Calculated properties

* SnCu4SiS6 in Cm, monoclinic: DFT-PBEsol E_form -0.43 eV atom⁻¹
* Ga4AgCa in C2/m, monoclinic: hybrid DFT (HSE06) (remark: doubtful: it includes the strain energy of another functional's geometry) E_form -0.24 eV atom⁻¹
* BaNb2O6 in Pbam: SevenNet-0 (machine-learned potential) E_form -2.80 eV atom⁻¹
* Zr2Hf2S5O in Cm, monoclinic: MACE-MPA-0 (machine-learned potential) E_form -1.79 eV atom⁻¹
* Y3Rh2PdIn3 in P-62m: PET-MAD-S 1.6 (machine-learned potential) E_form -0.86 eV atom⁻¹
* FeMn2B2 in P4/mbm, tetragonal: SevenNet-l3i5 (machine-learned potential) E_form -0.39 eV atom⁻¹
* Ga2CuSc2 in P4/mbm, tetragonal: MS1 (remark: doubtful: it includes the strain energy of another functional's geometry) E_form -0.56 eV atom⁻¹
* Cu5Co2 in R-3m, rhombohedral: DFT (r2SCAN) E_form 0.03 eV atom⁻¹
* Pt2Sr2SbAs3 in Amm2, orthorhombic: BEEF-vdW (remark: doubtful: it includes the strain energy of another functional's geometry) E_form -0.73 eV atom⁻¹
* Mo10WTi3Ta2 in Pmmm, orthorhombic: DFT-PBEsol E_form -0.13 eV atom⁻¹
* Mg5SrSe2S4 in C2, monoclinic: DFT (r2SCAN) E_form -1.68 eV atom⁻¹
* PbSn3Pt12 in Im-3m, cubic: DFT-PBEsol E_form -0.32 eV atom⁻¹
* Zn2NiCuSi in P2/m, monoclinic: DFT-PBEsol E_form -0.22 eV atom⁻¹
* alpha-germanium monosulfide, two-dimensional crystal, 1-layer: DFT (LDA) (remark: doubtful: it includes the strain energy of another functional's geometry) E_form -0.23 eV atom⁻¹
* Ni3Co3Ru in R3m, rhombohedral: DFT-PBEsol E_form 0.10 eV atom⁻¹
* Sc4Ru3Si in P4/mmm: r²SCAN+SOC (remark: doubtful: it includes the strain energy of another functional's geometry) E_form -0.67 eV atom⁻¹
* Si2C3 in Cm: RPA@r²SCAN E_form 0.17 eV atom⁻¹
* monoclinic indium vanadate in C2/m, monoclinic: MS1 (remark: doubtful: it includes the strain energy of another functional's geometry) E_form -2.10 eV atom⁻¹
* AlGa3TeSeS2 in Cm: r²SCAN+D3(BJ) E_form -0.70 eV atom⁻¹
* VTiZr3N5 in Imm2, orthorhombic: DFT-PBEsol (remark: not the ground state) E_form -1.69 eV atom⁻¹
* TaS2H in R3m, rhombohedral: r²SCAN+D3(BJ) E_form -1.05 eV atom⁻¹
* LaCa2SbO6 in P21/c, monoclinic: hybrid DFT (HSE06) E_form -2.67 eV atom⁻¹
* Ti2PbO5 in Pmmn, orthorhombic: DFT-PBEsol E_form -2.63 eV atom⁻¹
* SnZrS4 in P21/m, monoclinic, two-dimensional crystal, 1-layer: MACE-MPA-0+D3(BJ) (machine-learned potential) E_form -0.97 eV atom⁻¹
* ordered Cd0.6Hg0.4Te in Imm2, orthorhombic: hybrid DFT (HSE06) E_form -0.47 eV atom⁻¹
* SnB2O3F2 in P31m, sheet, 1 layer: rVV10 E_form -2.30 eV atom⁻¹
* Ga3InRh4Zr4 in Imm2, orthorhombic: DFT (LDA) (remark: doubtful: it includes the strain energy of another functional's geometry) E_form -0.68 eV atom⁻¹
* Zr2SrBaAs4O16 in C2/m, monoclinic: MACE-MPA-0 (machine-learned potential) E_form -2.33 eV atom⁻¹
* ordered TaSe0.25S1.75 in Pm, monoclinic: rev-vdW-DF2 E_form -1.15 eV atom⁻¹
* Al6Ga4TiHf in I-42m, tetragonal: optPBE-vdW (remark: doubtful: it includes the strain energy of another functional's geometry) E_form -0.21 eV atom⁻¹
* GaAuSr4 in P4/mmm, tetragonal: PET-MAD-S 1.6 (machine-learned potential) E_form -0.43 eV atom⁻¹
* GaTi3Zr3Sb2 in P-62m, hexagonal: DFT (r2SCAN) E_form -0.73 eV atom⁻¹